DFT results

According to DD-PBE0 on HSE06 geometries, Be on Ga's site next to Fe on Ga's site in beta-Ga2O3 (space group C2/m) (charge -1, spin 5/2, on the Ga site with 4 O at a mean 1.84 Å and the Ga site with 6 O at a mean 2.00 Å, about C1 symmetry, nucleus: Ga with 6 O at 1.92 to 2.18 Å, 2.94 Å from the atom with the most spin) (remark: the isotropic part lacks core polarization) has a ⁶⁹Ga isotropic hyperfine coupling of 5.07 MHz and an anisotropic part (A∥ − a_iso)/2 of the ⁶⁹Ga hyperfine interaction of 0.75 MHz.
According to PBEsol on HSE06 geometries, a defect pair of a Mn dopant on a Ga site and a Cd dopant on a Ga site in GaN (charge -1, spin 2, about Cs symmetry, nucleus: Ga with 4 N at 1.90 to 1.96 Å, 3.2 Å from the atom with the most spin, mean of 2 alike) (remark: the isotropic part lacks core polarization) has a ⁶⁹Ga isotropic hyperfine coupling of 30.6 MHz and an anisotropic part (A∥ − a_iso)/2 of the ⁶⁹Ga hyperfine interaction of 1.88 MHz.